First-principles data

crystal & symmetry & system & functional & remark & result \\
\hline
Ta$_{2}$Si & I4/mcm, no. 140 & substitutional W on the Si site (WSi), 1 in 8 & r²SCAN+SOC & doubtful: it includes the strain energy of another functional's geometry & substitutional energy 3.36 eV \\
Sr3LaIn4 & P4/mmm & - & MS1 & - & mean density of states in a window of roughly ±0.4 eV centred on E$_{F}$ 0.573 states/eV per atom \\
Pt$_{5}$Ni$_{4}$ (1 1 0) & I4/mmm, no. 139 & 11.3 Å film & DFT-PBEsol & - & theoretical VBM–CBM gap 0.00 eV \\
Cu$_{3}$AsTe$_{4}$ & I$\bar{4}$2m, no. 121 & neutral antisite As on the Te sublattice (AsTe), 32-atom cell & HSE12s & - & mean density of states in a window of roughly ±0.4 eV centred on E$_{F}$ 0.245 states/eV per atom \\
ScPb$_{2}$BiO$_{6}$ & P2$_{1}$/c, no. 14 & - & DFT-HSE06 & - & shortest interatomic contact 2.084 Å \\
Sc2Te3 & R-3 & (11-20) surface, 10.6 Å film & DFT-PBEsol & - & ionization energy 5.35 eV \\
PtPdNi$_{2}$ (11$\bar{2}$0) & R$\bar{3}$m, no. 166 & 5.3 Å film & SevenNet-0 (machine-learned potential) & - & surface energy σ 1.90 J/m2 \\
AgAl$_{6}$ (11$\bar{2}$0) & R$\bar{3}$m, no. 166 & 7.2 Å film & r²SCAN+D3(BJ)-ATM & doubtful: it includes the strain energy of another functional's geometry & surface energy σ 1.19 J/m2 \\